* La3SnO (Pm-3m, #221): AM05 mean atomic volume 25 Å³/atom
* LaPtPb3 (I4mm, #107): PET-OMAD-S (machine-learned potential) enthalpy of formation -0.3 eV atom⁻¹
* HfTi2InC (P4/mmm): GGA-PBEsol lowest ω_opt(Γ) (< 0 if imaginary) 119.8 cm-1
* SrMg5Bi4 (P-3m1, #164): r2SCAN+rVV10 (remark: doubtful: it includes the strain energy of another functional's geometry) enthalpy of formation -0.5 eV atom⁻¹
* OsBi2 (Pnnm, #58): GGA-PBEsol calculated band gap Eg 0.0 eV
* InGa3AlP5 (R3m, #160): DFT-LDA (remark: doubtful: it includes the strain energy of another functional's geometry) enthalpy of formation -0.4 eV atom⁻¹
* HfZrGe2O8 (Cm, #8), at the lattice parameters of HfTiGe2O8: r²SCAN lowest ω_opt(Γ) (< 0 if imaginary) 86.95 cm-1
* MgLaNi2P2 (P-3m1, #164), (11-20) biaxial strain, ε = -0.5%: MS0 mean atomic volume 16 Å³/atom
* Au5Ag (P4/mmm): MACE-MPA-0 (machine-learned potential) mean atomic volume 18 Å³/atom
* foordite tin niobate, uniaxial [100] strain of -3.6%, laterally clamped: SevenNet-0 (machine-learned potential) E(ε) − E(0) 8.469 meV/atom, stress along the uniaxial loading direction (positive for tension) -5.652 GPa
* HfPt (Cmcm), on the lattice of TiPt: HSE calculated band gap Eg 0.0 eV
* SrInSiH (P3m1, #156): MACE-MPA-0 (machine-learned potential) (remark: without LO-TO splitting) highest optical phonon frequency at Γ 1075 cm-1